DFT results

r2SCAN+rVV10 predicts that barium silver zirconium sulfide (BaAg2ZrS4) in I222 has a C11 of 82.4 GPa, a C12 of 37.5 GPa, a C13 of 30.9 GPa, a C22 of 57.6 GPa, a C23 of 25.5 GPa and a C33 of 61.7 GPa.